{"formula": "Cd₃Br₄Cl₂", "sg": "P1̄, no. 2", "case": "biaxially strained by -1.2% in the (100) plane", "xc": "rev-vdW-DF2", "theoretical smallest direct gap [eV]": 2.947}